## ordered Mg0.4Hg0.2Zn0.4S (No. 119)
PET-OMat-S+D3(BJ) (machine-learned potential) results
arithmetic mean of the Voigt and Reuss shear moduli: 22.32 GPa
Hill Young's modulus E_H: 60.09 GPa
c11: 102.2 GPa
c12: 35.84 GPa
c13: 56.56 GPa
c33: 83.13 GPa

## Cd5 Se7 Zn2 (No. 160)
SevenNet-0 (machine-learned potential) results
softest optical mode frequency at q = 0 (negative if unstable): 19.42 cm-1

## As1 O6 Sb1 U1, nanosheet, +2% biaxial strain in its plane
MGGAC results
remark: doubtful
IP: 7.0 eV

## Ta2Nb9 (C2/m)
PET-OMAD-S (machine-learned potential) results
softest optical mode frequency at q = 0 (negative if unstable): 77.44 cm-1

## K3 Nb1 O4 (No. 121)
PBEsol results
mean atomic volume: 21 Å³/atom

## Cu2MgSnS3Se (Cc)
r2SCAN results
D_calc: 4.554 g/cm3
mean nearest-neighbour distance: 2.336 Å
unit cell dimension a: 9.801 Å
b-axis lattice constant: 8.425 Å
c: 7.873 Å
cell angle beta (conventional cell): 92.67 °

## Ga5 H9 (No. 107)
GW (G₀W₀@PBEsol) results
calculated E_g^dir: 4.447 eV
median energy of optical transitions: 7.431 eV

## Cr1 F6 In1 (No. 148)
PBEsol results
D_calc: 4.446 g/cm3
mean nearest-neighbour distance: 1.928 Å
unit cell dimension a: 5.118 Å
c: 13.87 Å
mean distance d_avg of the 6 nearest atoms from the In site: 2.087 Å

## O7 Si2 V1 Zr1 (No. 5), spins ferromagnetic
PBEsol results
E_f: -2.8 eV/atom

## Pb2 S3 Zn1 (No. 71)
LDA results
mean atomic volume: 21 Å³/atom

## Co2 Mo3 Pt2 Ta1 (No. 42)
HSE12s results
calculated E_gap: 0.0 eV

## Be1 Hg3 S2 Se2 (No. 160)
PET-OMAD-S (machine-learned potential) results
E_f: -0.3 eV/atom

## Fe1 Ni4 Pd3 (No. 139)
PBEsol+DMFT results
largest screened d-shell local moment in the paramagnetic phase: 2.772 μ_B
maximum instantaneous local moment of a d shell: 2.921 μ_B

## Ni2Co7 (Immm), +2% biaxial strain in the (100) plane
N12 results
calculated E_gap: 0.0 eV

## C24H20ClNO2Se2 (P-1)
r2SCAN+D3(BJ) results
incompressibility: 8 GPa

## Zn2SnAs3 (Cm), Cm order
HSE06 results
D(E) averaged from about 0.4 eV below to about 0.4 eV above E_F: 0.314 states/eV per atom

## Al1 N1 O8 Sc4 Si1 (No. 14)
r2SCANh results
calculated E_g^dir: 5.071 eV

## ZnPb2S2Se (C2)
HSE06@PBE results
calculated E_g^dir: 1.305 eV

## C3 Ge1 Si3 Sn1 (No. 156), -2% uniaxial strain along [0001]
rMS-RPBEl results
calculated E_gap: 0.0 eV

## ordered Ag2Si0.5Ge0.5S3 (No. 1)
AM05 results
E_f: -0.3 eV/atom

## Ba1 Cl3 Rb1 (No. 148)
HSE06 results
average electron effective mass: 0.47 m_0

## Al1 Cd2 Li1 Se4 (No. 82)
HSE06 results
calculated E_g^dir: 2.637 eV
directionally averaged hole effective mass (harmonic mean): 0.458 m_0
arithmetic mean of the Voigt and Reuss shear moduli: 18.46 GPa
Hill Young's modulus E_H: 48.66 GPa
c11: 60.56 GPa
c12: 38.55 GPa

## Al8 C2 O1 S7 (No. 8), +1.5% biaxial strain in the (010) plane, other dimensions held
MS-PBEl results
energy difference ΔE with respect to the unstrained lattice: 3.485 meV/atom
average in-plane stress (tensile positive): 2.004 GPa

## In3 Pt4 Sn1 (No. 139)
r2SCAN results
incompressibility: 152 GPa